DFT results

GLLB-SC predicts that Pb$_3$STe$_2$ in Immm (+3% biaxial strain in the (010) plane, other dimensions held) (remark: doubtful) has an electron effective mass of 0.19 electron masses.